Si(110), with one H on each top Si atom, etch step (*Si)(*SiH)2SiBr + Br(g) → (*SiH)2SiBr2 + *Si• (Br• breaking the Si-Si back bond), 1.25 nm² cell by r2SCAN+rVV10 => length of the new Si-Br bond in the product 2.25 Å